* KCs$_2$I$_3$, film with its surfaces parallel to the (11-20) planes, ~10 Å slab cut parallel to {110} of the cubic parent structure, with Tl occupying the outermost Cs sites: HSE06 conduction band minimum below the vacuum level 2.1 eV
* InCu$_4$Mn(10-10) slab (space group P6$_3$mc), 4.2-Å-thick slab: HSE12 net spin moment 0.8 Bohr magnetons per atom
* RuLa$_2$CaO$_6$ (space group P2$_1$/c), neutral $\mathrm{Ca_{Ru}}$, 40-atom supercell: HSE06 (remark: doubtful) calculated widest DOS gap near the Fermi level E$_F$ 1.366 eV
* IrV$_9$(100) slab (space group C2/m), 12.0-Å-thick slab: HSE06 density of states within about 0.2 eV of the Fermi energy 0.856 states/eV per atom
* HgLiCsSe$_2$ (space group I-4m2): N12 elastic Debye temperature θ$_D$ 159.3 K
* BaRh2GaAs (space group I4mm), (100) surface, 8.4 Å film: r2SCAN average distance from each atom to its closest neighbor 2.581 Å, distance between the top and bottom atomic planes of the slab 6.664 Å, shortest interatomic contact 2.354 Å
* AuSr$_2$Sb(110) slab (space group Fm-3m), 8.2-Å-thick slab: HSE06 surface formation energy 0.5 J/m²
* AlAgAu$_2$ (space group P4/mmm): SOGGA density of states within about 0.2 eV of the Fermi energy 0.265 states/eV per atom
* Cu$_3$CaSi$_4$O$_{12}$ (space group Im-3): HSE06 incompressibility 279 GPa
* Zr2AgZn6 (space group P6/mmm), neutral Zr-on-Zn antisite, 27-atom cell: r2SCAN density of states within about 0.4 eV of the Fermi energy 0.505 states/eV per atom
* Bi$_2$Se$_3$O$_{10}$ (space group C2/c), $\mathrm{As_{Se}}$ (3-fold site), 1 of 6 replaced: SevenNet-0 (machine-learned potential) substitution energy E$_{sub}$ -0.4 eV
* TaNiO$_4$(110) slab (space group I4$_1$md), 4.6-Å-thick slab: SOGGA (remark: doubtful: it includes the strain energy of another functional's geometry) surface formation energy 1.0 J/m²
* In$_2$IrO$_6$ (space group Pnnm), neutral $\mathrm{V_{O}}$ (next to 1 Ir), 36-atom supercell, elemental reference states: HSE06 (remark: doubtful: it includes the strain energy of another functional's geometry) defect formation energy 0.5 eV
* AgW$_4$ (space group I4/m), $\mathrm{Pd_{Ag}}$, 1 of 5 replaced: r2SCAN substitution energy E$_{sub}$ -1.2 eV
* ZnSn$_2$O$_3$ (space group Pmmn): rVV10 formation energy -1.3 eV atom⁻¹
* Pt$_2$Co$_2$Pd$_4$Fe (space group C2/m): MACE-MPA-0 (machine-learned potential) incompressibility 190 GPa
* NbTa$_2$V$_3$C$_6$ (space group P4mm), neutral $\mathrm{Vac_{Ta}}$ (site 2 of 2), 48-atom supercell: r2SCAN+D3(BJ) density of states within about 0.4 eV of the Fermi energy 0.445 states/eV per atom
* Zr4AuGa (space group P4/mcc): r2SCAN+SOC density of states within about 0.4 eV of the Fermi energy 1.081 states/eV per atom
* La2NiPtO6 (space group C2/m), Al substituting for Ni, 1 in 4: r2SCANh (remark: not the ground state) calculated widest DOS gap near the Fermi level E$_F$ 1.901 eV, net spin magnetic moment per cell 5 Bohr magnetons, maximum atom-resolved spin moment 1.675 Bohr magnetons
* Cu$_3$Ag$_4$Co (space group P3m1), $\mathrm{Pd_{Ag}}$ (next to 9 Ag and 3 Cu), doped with 25% palladium: PBEsol density of states within about 0.4 eV of the Fermi energy 0.566 states/eV per atom, electron spin polarization in an energy window around E$_F$ -39.82 %, net spin magnetic moment per cell 1.663 Bohr magnetons, maximum atom-resolved spin moment 1.751 Bohr magnetons
* Co$_2$Fe$_9$Mn (space group P4/mmm), $\mathrm{Mo_{Fe}}$ (site 4 of 4), 1 of 18 replaced: r2SCAN (remark: doubtful) density of states within about 0.4 eV of the Fermi energy 0.574 states/eV per atom, electron spin polarization in an energy window around E$_F$ -14.49 %, net spin magnetic moment per cell 53.48 Bohr magnetons, maximum atom-resolved spin moment 2.733 Bohr magnetons
* CaSr$_2$BN$_3$(110) slab (space group P4/mmm), 7.8-Å-thick slab: rev-vdW-DF2 conduction band minimum below the vacuum level 1.9 eV
* ThNa$_2$F$_6$(11-20) slab (space group P-31m), 5.6-Å-thick slab: HSE06 calculated band gap 8.0 eV
* LaRhGe (space group C2/m), (001) surface, 20.7 Å film: optPBE-vdW (remark: doubtful: it includes the strain energy of another functional's geometry) surface formation energy 0.9 J/m²
* Ag$_3$Cu$_5$Rb$_2$Fr$_6$ (space group Fmmm): PBEsol isotropic aggregate V$_S$ 1.030 km s⁻¹, elastic Debye temperature θ$_D$ 101.7 K
* In$_3$Pt$_2$, film with its surfaces parallel to the (0001) planes, approximately 11 Å thick, with Sn on the outermost In sites: OFR2 density of states within about 0.2 eV of the Fermi energy 0.506 states/eV per atom
* paramontroseite vanadium dioxide, $\mathrm{Zr_{V}}$, 1 of 8 replaced: r2SCAN a-axis lattice constant 9.421 Å, b-axis length 2.938 Å, unit-cell parameter c 4.862 Å, mean dopant-site bond length (CN = 6) 2.076 Å, relative change in mean atomic volume 6.304 %
* Rh$_3$Sc$_2$Y (space group P4/mmm): optPBE-vdW density of states within about 0.4 eV of the Fermi energy 0.477 states/eV per atom
* Pt$_8$Y$_3$Ca (space group P3m1): r2SCAN a-axis lattice constant 5.422 Å, unit-cell parameter c 8.825 Å
* beta-beryllium oxide, $\mathrm{Pt_{Be}}$, doped with 6.25% platinum: WC net spin magnetic moment per cell 2 Bohr magnetons, maximum atom-resolved spin moment 1.173 Bohr magnetons
* gallium telluride (space group R-3m), 2D sheet, 3-layer: HISS (remark: doubtful: this k-mesh is coarse for a metal) conduction band minimum below the vacuum level 3.9 eV
* Fe2Rh5AuAl4 (space group I4/mmm): MACE-MPA-0 (machine-learned potential) (remark: doubtful: it relaxed to a cell whose proportions differ from the given one's by over 8%) atomic volume 14 Å³ per atom